Computed values

Calculations on gaseous Co(CO)(NO)(CNMe) (name: carbonyl(methyl isocyanide)(nitrosyl)cobalt) with binary-encounter-Bethe (BEB) theory on Hartree-Fock orbitals with an ωB97M-V threshold (remark: not checked against measurements; its ionization threshold is unsure; spin-contaminated) yield a maximum total EI cross section of 14.0 Å² and an electron energy at the ionization cross section maximum of 96 eV.
With RPBE, we obtain for CH4 on the bare IrO2(110) surface (not dissociated, surface concentration 0.83E14 cm-2) (remark: the thin slab distorts) a shortest H-Ir bond length between adsorbate and surface of 1.94 Å.
Calculations on a Zn atom (bonded to 4 O; to 5 O without the defect; 3.03 Å from the defect) at interstitial H (charge +1; as a hydroxyl; nearest metals Zn at 2.2 Å, Zn at 2.4 Å, Zn at 2.5 Å, Zn at 2.6 Å and Zn at 3.0 Å) in amorphous In-Zn oxide (In:Zn = 1:5) with HSE06 on r2SCAN geometries (remark: such values missed their lab check; a learned potential made the glass; includes a lasting rearrangement of the glass) yield a ⁶⁷Zn quadrupole coupling C_Q (eQV_zz/h) of 22.3 MHz.
Calculations on the reaction GeH4(g) → GeH3* + H* (dissociative adsorption; GeH3 goes to the In atom and H to the P atom) at two bonded surface atoms (bare In and bare P) on clean InP(110) surface (cell cross-section 1.47 nm² parallel to the surface) with r2SCAN+rVV10 (remark: this method missed its lab check on barriers) yield an activation energy with respect to the adsorbed reactant of 1.29 eV, a transition-state energy relative to the separated reactants of 0.92 eV, a reverse reaction barrier of 1.33 eV and an Ea,overall (largest energy increase from any state to a later one) of 1.29 eV.
With r²SCAN, we obtain for Li-Ti co-doped h-BN-like AlN (2.08% Li, 4.17% Ti of cation sites), constrained to be planar (fully relaxed, single Al45Ti2LiN48 SQS) (remark: not checked against measurements) an a lattice parameter of 3.303 Å and a c of 4.151 Å.
Calculations on rock-salt MgO with 2 Cd for Mg in 16 formula units (one quasi-random cell, stress-free, space group Fmmm, pseudocubic axes a ≤ b ≤ c) with GGA-PBEsol (remark: not checked against measurements) yield a unit cell parameter a of 4.288 Å, a unit-cell edge length b of 4.288 Å, a lattice constant c of 4.288 Å, a volume per formula unit of 19.71 Å^3 and a maximum deviation from 90° of the angles between lattice vectors of 0.2 °.
With r2SCAN on HSE06 geometries, we obtain for a complex of a Ga dopant on a Sn site and a F dopant on an O site in rutile SnO2 (No. 136) (spin-1/2 center with charge +1, near-Cs symmetry) a spin population summed over all F atoms of 0.00 electrons, a spin population summed over all Ga atoms of -0.01 electrons, a spin population summed over all O atoms of 1.03 electrons and a spin population summed over all Sn atoms of -0.02 electrons.
With r2SCAN+rVV10, we obtain for initially clean NbN(100) with 2.6 nm⁻² N exchanged for O (simulation cell with a 0.78 nm² cross-section parallel to the surface) (remark: a rebuilt layer, which a real surface needn't reach; from a provisional projection) a mean ICOHP in the starting surface of the niobium–nitrogen back bonds that remain intact, surface Nb subsequently bonded to 1 added O of -3.55 eV and an ICOHP_avg,after of retained Nb–N back bonds for surface Nb coordinated by 1 added O of -3.90 eV.
Calculations on the reaction Mo(CH2CHCHCH2)3* → Mo(CH2CHCHCH2)2(CH2CHCHCH)* + H* on Mo(110) precovered with 11.4 H per nm² (1.75 nm² cell) with rev-vdW-DF2 (remark: the barrier may be far too high, as the path may not begin at the reactant's lowest pose) yield a length of the breaking C-H bond in the transition state of 1.77 Å, an imaginary frequency of the transition state (magnitude, rigid slab) of 682 1/cm, a Q_ads^TS (Bader, net) of -2.50 e and a ZPE difference between transition state and initial state of -0.16 eV.
With PBEsol on rescaled r2SCAN geometries, we obtain for Cl in an interstitial position in tetragonal ruthenium oxide RuO2 (No. 136) (most stable configuration, Cl on the site of a displaced O atom, 3 Ru and 8 O neighboring Cl, host O left off lattice positions, relative to Cl2 gas) (remark: not checked against measurements; run without spin, though r2SCAN would give the crystal moments) a dissolution energy neglecting zero-point vibrations of 4.97 eV and a ZPE-corrected solution energy (ZPE from r2SCAN) of 5.02 eV.
Calculations on an O atom (bonded to 2 Ga and 1 Zn; 3.81 Å from the defect) at interstitial H (charge -1; as a hydroxyl; nearest metals Zn at 2.4 Å, Zn at 2.5 Å, Ga at 2.6 Å, Ga at 2.7 Å and Zn at 2.7 Å) in amorphous Ga-Zn oxide (Ga:Zn = 1:1) with r²SCAN (remark: such values missed their lab check; a learned potential made the glass; metals trap two of the electrons; includes a lasting rearrangement of the glass) yield a ¹⁷O quadrupole coupling C_Q (eQV_zz/h) of 5.37 MHz and a quadrupolar asymmetry of 0.26.
With r2SCAN-D4/SMD//B3LYP-D4, we obtain for the aqueous cleavage of the Mo-O bond of MoO2(OH)-OMoO2OH (a cluster model of MoO3) by HBr (3 further explicit waters, etchant at 1 mol/L, its parts already together, a path on which the metal first binds the new group) (remark: this method missed its lab check; the vibrations don't confirm a saddle; the metal has fewer neighbors than in many solids, so may react far more easily than its film; the metal may hold too few waters; ωB97M-V's barriers on metals are below measured ones; forms with a further bridge, which can be much lower, were left out) a Gibbs free energy barrier at 25 °C (largest rise from the reactants or any preceding minimum) of 48.3 kJ/mol and a log10 of the pseudo-first-order Eyring rate constant per bond in s⁻¹ at 25 °C and 1 mol/L preassociated etchant of 4.3.
With B3LYP-D4/C-PCM, we obtain for the intermediate in the aqueous cleavage of the Si-H bond of Si(OSiH3)2(SiH3)-H (a cluster model of silicon's native oxide) by HF2⁻ (3 further explicit waters, etchant at 1 mol/L, associative path; at this point: adduct) a Si–H_LG distance (LG: leaving group) of 1.484 Å, a Si–F distance to the incoming group of 1.836 Å and an angle subtended at the central atom by the added group and the leaving group of 86 °.
Calculations on a complex of a N dopant on an O site and a Ge dopant on an Y site in cubic Y2O3 (charge +1, spin 1/2, on the Y site with 6 O at a mean 2.28 Å, about C1 symmetry, nucleus: O with 1 Ge at 1.83 Å and 3 Y at 2.38 to 2.48 Å, 2.84 Å from the atom with the most spin) with PBEsol on HSE06 geometries yield a ¹⁷O isotropic hyperfine coupling constant of -3.88 MHz, an axial component of the ¹⁷O hyperfine tensor, (A∥ − A_iso)/2 of -4.33 MHz, an electric quadrupole interaction constant eQV_zz/h of O-17 of -4.71 MHz and a Voronoi spin population of the atom of 0.025 electrons.
Calculations on K diffusion via vacancies in cubic ruthenium silicide RuSi (No. 221) (replacing ruthenium, with a ruthenium-site vacancy as its partner) with optB86b-vdW on r2SCAN geometries (remark: not checked against measurements; may not be converged with the cell's size) yield a vacancy–solute binding energy, positive for attraction of 0.35 eV.
Calculations on the reaction Ru(acac)2(CO)2* → Ru(acac)(CO)2* + acac* on Ru(10-15) precovered with 5.9 CO per nm² (1.69 nm² cell, acac: acetylacetonate) with r2SCAN+rVV10//rev-vdW-DF2 (remark: the same calculation in rev-vdW-DF2 missed its lab check on clean surfaces' barriers; the clean surface was searched harder than the layer; DFT didn't follow the whole path; it binds differently on the clean surface; the clean surface's value is doubtful) yield a ΔETS relative to the clean surface (gas-phase reference for both) of 1.86 eV.
Calculations on gaseous Zn(MeCp)2 (name: bis(methylcyclopentadienyl)zinc) with binary-encounter-Bethe (BEB) theory on Hartree-Fock orbitals with an ωB97M-V threshold (remark: this method missed its lab check) yield a maximum total EI cross section of 29.7 Å².
Calculations on HBr adsorbed on GaAs(100)-(2×2), ending in As-S pairs (coverage 0.78 per nm², intact) with HSE06-D3//r2SCAN+rVV10 (remark: not checked against measurements) yield a ΔE_ads (negative means binding) of -0.48 eV.
With B3LYP-D4/C-PCM with no outer waters, we obtain for the uncharged aqueous species [Fe(C2H4NO2)(OH)(H2O)3] (octahedral, quintet, ligand bound by 1 amine N and 1 carboxyl O; ligand, in any protonation state: glycinate) a highest harmonic frequency of 3838 1/cm.
Calculations on Sc on Y's site in rhombohedral YOF (R-3m) with HSE (remark: less sure for a partly filled d or f shell; the carriers may be the host's own; a charge may not be stable; the host's gap may be too narrow) yield a (3+/2+) CTL above the VBM of 0.30 eV and a (3+/2+) CTL below the CBM of 6.33 eV.
With RPBE on r2SCAN geometries, we obtain for interstitial Be in RhSi (Pnma) (remark: not checked against measurements) a solution energy of Be relative to bulk Be of 0.25 eV.
With ωB97X-D3(BJ), we obtain for the transition state of the gas-phase reaction Mo(MeCp)(CO)(NO) + Si(OH)(OSiH3)3 → MoH(OSi(OSiH3)3)(MeCp)(CO)(NO) (singlet path; second reactant: a molecular model of a lone silanol; surface modeled: silica) a r_H–O (breaking bond) of 1.37 Å, a Mayer bond order for the H-O bond being cleaved of 0.27, a r(Mo–H) for the bond being formed of 1.75 Å, a Mayer bond order (MBO) of the Mo–H bond being formed of 0.46, a r(Mo–O) for the bond being formed of 2.15 Å and a Mayer bond order (MBO) of the Mo–O bond being formed of 0.42.
Calculations on the etch step (*Ge)Ge(OH)3 + H2O(g) → *GeH + Ge(OH)4(g) (H2O breaking the last Ge-Ge back bond; once the site has reacted with 2 H2O) on H-Ge(100) surface (2×1, 1 H on each dimer atom) (computational cell spanning 1.28 nm² in the surface plane) with transition-state theory on HSE06-D3(BJ)//r2SCAN+rVV10 with a ωB97M-V cluster correction (remark: r2SCAN+rVV10 missed its lab check on barriers) yield a log10(r/s⁻¹) for barrier crossing per vacant site from the gas at 1 Torr and 25 °C of -20.8, a log10(r/s⁻¹) for barrier crossing per vacant site from the gas at 1 Torr and 250 °C of -11.1, a log10(r/s⁻¹) for barrier crossing per vacant site from the gas at 1 Torr and 600 °C of -5.8, a decadic logarithm of the barrier-crossing rate constant in s⁻¹ from the adsorbed state at 25 °C of -17.0, a decadic logarithm of the barrier-crossing rate constant in s⁻¹ from the adsorbed state at 250 °C of -4.7 and a decadic logarithm of the barrier-crossing rate constant in s⁻¹ from the adsorbed state at 600 °C of 1.8.
Calculations on the transition state of the gas-phase protolysis TaI5 + HN(CH3)2 → Ta(N(CH3)2)I4 + HI (singlet path, step 2 of 2) with ωB97X-D3(BJ) yield an absolute value of the imaginary frequency of 690 1/cm and a Hirshfeld partial charge summed over the first reactant's atoms of -0.05 e.